First-principles data

[r²SCAN] CuSc₃O₆ (R3, no. 146): ΔE_f = -2.95 eV/atom
[r2SCAN+rVV10] KZr₂Se₄ (Cmcm, no. 63): ΔE_f = -1.55 eV/atom
[r2SCANh] AgPH2S (P41): ΔE_f = -0.11 eV/atom
[r²SCAN] Nb₃WB₄ (Amm2, no. 38): ΔE_f = -0.75 eV/atom
[r²SCAN] CsMg₄Sb₂O₆F₇ (P312, no. 149): ΔE_f = -2.80 eV/atom
[r2SCAN+rVV10] RaNbO3 (P63/mmc): ΔE_f = -3.04 eV/atom
[r²SCAN] Ag₃SiO₄ (R3c, no. 161): ΔE_f = -1.20 eV/atom
[r²SCAN] Sr₅La₂Pd₁₇ (Cmm2, no. 35): ΔE_f = -0.67 eV/atom
[r²SCAN] Ba6IrGa2 (P-62m): ΔE_f = -0.23 eV/atom
[HSE06+D3] TlAt (Cmcm, no. 63): ΔE_f = -0.55 eV/atom
[r2SCAN+rVV10] CsLi₃Ba₃Pt₃ (P4/nmm, no. 129): ΔE_f = -0.50 eV/atom
[r2SCAN+D4] AgRhP₂O₇ (P2₁/c, no. 14): ΔE_f = -1.77 eV/atom
[r2SCAN+rVV10] KPt₂In₂ (I4/mmm, no. 139): ΔE_f = -0.42 eV/atom
[r²SCAN] LiYH₄ (P2₁/m, no. 11): ΔE_f = -0.59 eV/atom
[r²SCAN] ordered In₀.₂Al₀.₈ (R3̄m, no. 166): ΔE_f = 0.04 eV/atom
[r2SCAN+U] Al3CrO6 (P21/m): ΔE_f = -3.12 eV/atom
[r²SCAN] CdZn₂SiAs₂S₂ (P4̄m2, no. 115): ΔE_f = -0.55 eV/atom
[r²SCAN] Li2Ti3N4 (R-3m): ΔE_f = -1.54 eV/atom
[r²SCAN] MgC7 (Cmmm): ΔE_f = 0.22 eV/atom
[r²SCAN] RuO₄ (I4̄3m, no. 217): ΔE_f = -0.67 eV/atom [experimental value: RuO4 (phase not stated): formation enthalpy -239.3 kJ/mol, or -0.496 eV/atom]
[r²SCAN] LaCuGeO (P4/nmm, no. 129): ΔE_f = -1.74 eV/atom
[r²SCAN] Ca₉W₂O₉ (I4/mmm, no. 139): ΔE_f = -2.77 eV/atom
[r²SCAN] CaN₂ (I4/mmm, no. 139): ΔE_f = -0.64 eV/atom
[r2SCAN+U] CaMn₃O₆ (P2₁/c, no. 14): ΔE_f = -2.29 eV/atom